[DFT-r2SCAN] Ni2PdSb6 in P-31m, #162: abs. cross section per particle volume (small sphere in water, 400–700 nm) = 9.9 μm²/μm³, abs. cross section per particle volume (small sphere in water, 700–1350 nm) = 3.1 μm²/μm³
[DFT-r2SCAN] Ca2ZrIr4Ge3 in P-4m2: abs. cross section per particle volume (small sphere in water, 400–700 nm) = 13 μm²/μm³, abs. cross section per particle volume (small sphere in water, 700–1350 nm) = 5.4 μm²/μm³
[DFT-r2SCAN] MgPd15Sb4 in P4/mmm, #123: abs. cross section per particle volume (small sphere in water, 400–700 nm) = 13 μm²/μm³, abs. cross section per particle volume (small sphere in water, 700–1350 nm) = 3.5 μm²/μm³
[DFT-r2SCAN] W5Mo in Cmmm, #65: abs. cross section per particle volume (small sphere in water, 400–700 nm) = 10 μm²/μm³, abs. cross section per particle volume (small sphere in water, 700–1350 nm) = 5.4 μm²/μm³
[DFT-r2SCAN] MgIr4Sn6 in I-42m, #121: abs. cross section per particle volume (small sphere in water, 400–700 nm) = 8.1 μm²/μm³, abs. cross section per particle volume (small sphere in water, 700–1350 nm) = 5.7 μm²/μm³
[DFT-r2SCAN] SrLaPd2 in P21/m, #11: abs. cross section per particle volume (small sphere in water, 400–700 nm) = 19 μm²/μm³, abs. cross section per particle volume (small sphere in water, 700–1350 nm) = 7.5 μm²/μm³
[DFT-r2SCAN] Cu2RuGa in P4/mmm, #123: abs. cross section per particle volume (small sphere in water, 400–700 nm) = 15 μm²/μm³, abs. cross section per particle volume (small sphere in water, 700–1350 nm) = 5.0 μm²/μm³
[DFT-r2SCAN] NiCu5In2 in P4/mmm, #123: abs. cross section per particle volume (small sphere in water, 400–700 nm) = 23 μm²/μm³, abs. cross section per particle volume (small sphere in water, 700–1350 nm) = 3.5 μm²/μm³
[DFT-r2SCAN] TiV2Ni in P4mm, #99: abs. cross section per particle volume (small sphere in water, 400–700 nm) = 12 μm²/μm³, abs. cross section per particle volume (small sphere in water, 700–1350 nm) = 3.8 μm²/μm³
[DFT-r2SCAN] Ba2In3Ga4Sn in P-4m2, #115: abs. cross section per particle volume (small sphere in water, 400–700 nm) = 12 μm²/μm³, abs. cross section per particle volume (small sphere in water, 700–1350 nm) = 4.3 μm²/μm³
[DFT-r2SCAN] Cu3Au4Zn2 in C2/m: abs. cross section per particle volume (small sphere in water, 400–700 nm) = 28 μm²/μm³, abs. cross section per particle volume (small sphere in water, 700–1350 nm) = 1.1 μm²/μm³
[DFT-r2SCAN] Zr2Zn16Al in R3m: abs. cross section per particle volume (small sphere in water, 400–700 nm) = 8.3 μm²/μm³, abs. cross section per particle volume (small sphere in water, 700–1350 nm) = 4.1 μm²/μm³
[r2SCAN+rVV10] BaIn3Bi in I4mm, #107: abs. cross section per particle volume (small sphere in water, 400–700 nm) = 13 μm²/μm³, abs. cross section per particle volume (small sphere in water, 700–1350 nm) = 4.5 μm²/μm³
[DFT-r2SCAN] Mg16InAl12 in I-43m, #217: abs. cross section per particle volume (small sphere in water, 400–700 nm) = 4.7 μm²/μm³, abs. cross section per particle volume (small sphere in water, 700–1350 nm) = 1.4 μm²/μm³
[DFT-r2SCAN] VFeRu in P-3m1: abs. cross section per particle volume (small sphere in water, 400–700 nm) = 7.6 μm²/μm³, abs. cross section per particle volume (small sphere in water, 700–1350 nm) = 3.6 μm²/μm³
[DFT-r2SCAN] SrAu3Ga3 in Pmmn, #59: abs. cross section per particle volume (small sphere in water, 400–700 nm) = 19 μm²/μm³, abs. cross section per particle volume (small sphere in water, 700–1350 nm) = 3.5 μm²/μm³
[DFT-r2SCAN] ThCr2Si2-type LaPd2As2: abs. cross section per particle volume (small sphere in water, 400–700 nm) = 19 μm²/μm³, abs. cross section per particle volume (small sphere in water, 700–1350 nm) = 6.6 μm²/μm³
[DFT-r2SCAN] Sc2Ir3Ga in P63/mmc, #194: abs. cross section per particle volume (small sphere in water, 400–700 nm) = 13 μm²/μm³, abs. cross section per particle volume (small sphere in water, 700–1350 nm) = 4.6 μm²/μm³
[DFT-r2SCAN] VCrB4 in P6/mmm: abs. cross section per particle volume (small sphere in water, 400–700 nm) = 16 μm²/μm³, abs. cross section per particle volume (small sphere in water, 700–1350 nm) = 4.1 μm²/μm³
[DFT-r2SCAN] Cu7Ag in P4/mmm, #123: abs. cross section per particle volume (small sphere in water, 400–700 nm) = 29 μm²/μm³, abs. cross section per particle volume (small sphere in water, 700–1350 nm) = 0.95 μm²/μm³
[DFT-r2SCAN] V4AuGaN2 in P-6m2, #187: abs. cross section per particle volume (small sphere in water, 400–700 nm) = 14 μm²/μm³, abs. cross section per particle volume (small sphere in water, 700–1350 nm) = 4.5 μm²/μm³
[DFT-r2SCAN] Ca2Cu2Sn3 in Cmcm, #63: abs. cross section per particle volume (small sphere in water, 400–700 nm) = 13 μm²/μm³, abs. cross section per particle volume (small sphere in water, 700–1350 nm) = 7.6 μm²/μm³
[DFT-r2SCAN] Co2HfGa in P4/mmm, #123: abs. cross section per particle volume (small sphere in water, 400–700 nm) = 8.9 μm²/μm³, abs. cross section per particle volume (small sphere in water, 700–1350 nm) = 5.1 μm²/μm³
[DFT-r2SCAN] Pd8Ga in I4/mmm, #139: abs. cross section per particle volume (small sphere in water, 400–700 nm) = 18 μm²/μm³, abs. cross section per particle volume (small sphere in water, 700–1350 nm) = 3.9 μm²/μm³
[DFT-r2SCAN] ordered BaMg1.5Zn0.5Sn2 in P-4m2, #115: abs. cross section per particle volume (small sphere in water, 400–700 nm) = 11 μm²/μm³, abs. cross section per particle volume (small sphere in water, 700–1350 nm) = 7.3 μm²/μm³
[DFT-r2SCAN] SrCaAg2 in P4/mmm: abs. cross section per particle volume (small sphere in water, 400–700 nm) = 37 μm²/μm³, abs. cross section per particle volume (small sphere in water, 700–1350 nm) = 11 μm²/μm³
[r2SCAN+rVV10] La3MgO in Pmmm, #47: abs. cross section per particle volume (small sphere in water, 400–700 nm) = 28 μm²/μm³, abs. cross section per particle volume (small sphere in water, 700–1350 nm) = 5.6 μm²/μm³
[DFT-r2SCAN] SrPd3Pt2 in P6/mmm, #191: abs. cross section per particle volume (small sphere in water, 400–700 nm) = 17 μm²/μm³, abs. cross section per particle volume (small sphere in water, 700–1350 nm) = 4.2 μm²/μm³
[DFT-r2SCAN] LaPtGa2Al4 in P4/mmm, #123: abs. cross section per particle volume (small sphere in water, 400–700 nm) = 13 μm²/μm³, abs. cross section per particle volume (small sphere in water, 700–1350 nm) = 5.3 μm²/μm³
[r2SCAN+U] BaNbV2O8 in P-3m1: abs. cross section per particle volume (small sphere in water, 400–700 nm) = 1.4 μm²/μm³, abs. cross section per particle volume (small sphere in water, 700–1350 nm) = 10 μm²/μm³
[DFT-r2SCAN] Y3Cu2Ga7 in Cmmm, #65: abs. cross section per particle volume (small sphere in water, 400–700 nm) = 16 μm²/μm³, abs. cross section per particle volume (small sphere in water, 700–1350 nm) = 4.6 μm²/μm³
[DFT-r2SCAN] Pd2Zn13 in C2/m, #12: abs. cross section per particle volume (small sphere in water, 400–700 nm) = 11 μm²/μm³, abs. cross section per particle volume (small sphere in water, 700–1350 nm) = 2.9 μm²/μm³